Within PET-OMAD-S (machine-learned potential), the (11-20) surface of Ga2Al3P4As (R3m) (3.9 Å film) is found to have a surface formation energy of 0.76 J/m².

Within MACE-MPA-0 (machine-learned potential), the (100) surface of BaCaZr2O6 (Imm2) (11.7 Å film) is found to have a surface formation energy of 0.95 J/m².

Within PET-OMat-S (machine-learned potential), the (10-10) surface of InVC2 (P63mc) (11.8 Å film) is found to have a surface formation energy of 1.39 J/m².

Within PBEsol, the (10-10) surface of WN (P63/mmc) (7.3 Å film) is found to have a surface formation energy of 2.35 J/m².

A (11-20) slab of titanium monosulfide (P-6m2) (8.2 Å slab) was studied in LDA, where its surface formation energy equals 2.22 J/m².

A (0 1 0) slab of lautite (CuAsS) (Pnma) (7.5 Å slab) was studied in PET-OMat-S (machine-learned potential), where its surface formation energy equals 0.42 J/m².

A (1 1 0) slab of rock salt zinc oxide (Fm-3m) (15.1 Å slab) was studied in rigid-ion Morse (force field), where its surface formation energy equals 1.94 J/m².

A (1 0 0) slab of ferroelectric orthorhombic hafnium oxide (10.4 Å slab) was studied in PBE (remark: doubtful: it includes the strain energy of another functional's geometry), where its surface formation energy equals 1.13 J/m².

Within PBE, a (10-10) slab of Zr2BC (R-3m) (4.8 Å slab) is found to have a surface formation energy of 2.49 J/m².

Within PBE, the (100) surface of NbNi3 (Pmmn) (6.4 Å film) is found to have a surface formation energy of 2.10 J/m².

A (1 0 0) slab of iron(III) niobate (Cmmm) (9.8 Å slab) was studied in MACE-MPA-0 (machine-learned potential) (remark: not the ground state), where its surface formation energy equals 1.30 J/m².

A (1 1 1) slab of AuSn2 (Fm-3m) (11.6 Å slab) was studied in LDA (remark: doubtful: it includes the strain energy of another functional's geometry), where its surface formation energy equals 0.55 J/m².